Task: estimate the DFT-LDA result for trigonal dititanium carbide (11-20) (R-3m, No. 166) (7.7 Å film).
Answer: E_vac − EF 2.82 eV